Crystal & Symmetry & System & Method & Result \\
\hline
Cu1 Na2 Ni1 O4 & P$\bar{1}$ & (0 1 0)-oriented surface & learned potential, on a structure that it relaxed and DFT didn't & ΔE$_{ads}$ of H* (MLFF energy, MLFF-optimised geometry) -1.97 eV \\
As1 Br3 Ca3 & Pm$\bar{3}$m & - & r2SCAN & density ρ 3.48 g/cc; cohesive energy 3.92 eV/atom \\
C1 K1 N1 & R3m & - & r2SCAN & net magnetic moment μ 0.0 μB per atom \\
Os1 Re1 Zr1 & Cmcm & - & r2SCAN & shear modulus G 80 GPa; Young's modulus (Y) 219 GPa \\
MgZr3Nb5 & I4mm & - & r2SCAN & shear modulus G 18 GPa; Young's modulus (Y) 50 GPa \\
Co1 Sn1 Zr1 & P$\bar{6}$2m & - & r2SCAN & largest atomic magnetic moment 1.32 Bohr magnetons; magnetisation μ$_{0M}$ 0.00 T; magnitude of the spin polarisation of the Fermi-level density of states 0.0 %; energy advantage of parallel spin alignment over the best alternative arrangement -90 meV per magnetic atom \\
NaSbTe2 & P63mc & - & a learned potential, on a structure that the potential relaxed and DFT didn't & equilibrium volume V$_0$ from ML force field relaxation only (no DFT relaxation) 30.67 Å³/atom; ΔE$_f$ with both energy and relaxation from an ML potential instead of DFT -0.500 eV/atom; machine-learned force field energy above the hull of competing phases (MLFF-optimised geometry, not optimised by DFT) 6 meV/atom \\
Hf2 La1 S6 Tl1 & Pmn2$_1$ & - & r²SCAN+rVV10 & shear modulus G 33 GPa; Young's modulus (Y) 83 GPa \\